DFT results

We ran r2SCAN+rVV10 on the Ba-Mg-Ag-Bi compound Ba2Mg3AgBi4 (P-4m2) (remark: elastically unstable) and found that its elastic stiffness C11 is 59.5 GPa, its elastic stiffness C12 is 32.0 GPa, its elastic stiffness C13 is 28.7 GPa, its elastic stiffness C33 is 58.8 GPa, its elastic stiffness C44 is 13.4 GPa and its elastic stiffness C66 is -7.3 GPa.
When RhPd14In (Amm2) is calculated with DFT-HSE06, the calculated bandgap is 0.0 eV.
When Rb2Nb6VCl18 (R-3) is calculated with r2SCAN+U, the ∂Eg/∂p is -7.5 meV/GPa, the calculated change in band gap per unit volumetric strain is 0.22 eV, the calculated direct-gap volume deformation potential aV is 0.10 eV, the logarithmic volume derivative of the magnetic moment is -0.02 and the bulk modulus (K) is 29.0 GPa.
When the Ca-Ni-Zn compound CaNi4Zn (P-6m2) is calculated with DFT-r2SCAN, the B0 is 125 GPa.
When Ag3Mn(IO3)6 (P-1) is calculated with DFT-r2SCAN, the distance to the convex hull is 10 meV atom⁻¹, the E_coh is 2.97 eV atom⁻¹, the density is 5.70 g/cm3 and the heat of formation with spin-orbit effects included is -0.441 eV atom⁻¹.
When mercury bromide (HgBr2) (P-3m1) is calculated with r2SCAN+rVV10 shifted to the HSE06 gap, the no(589 nm) is 2.36 and the n (E ∥ c, λ = 589 nm) is 2.34. When HgBr2 (Cmc21) is measured, the refractive index is 1.922 (at 589 nm, middle principal value) and the refractive index is 1.879 (at 589 nm, least principal value).
We ran r2SCAN+U shifted to the HSE06 gap on Cu3TiO4 (P21/c) and found that its n (λ = 589 nm, E nearly ⊥ bc) is 2.81, its n (E ∥ b, λ = 589 nm) is 2.91 and its RI at 589 nm (8° from the c axis) is 3.35.
When Bi2AsS (R-3m) is calculated with r2SCAN+rVV10, the abs(CQ) for As is 42.1 MHz, the highest-frequency As NQR line is 21.1 MHz, the Vzz(S) is 2.97 ×10²¹ V/m², the ηQ(S) is 0.00, the abs(CQ) for S is 4.98 MHz and the highest-frequency S NQR line is 2.49 MHz.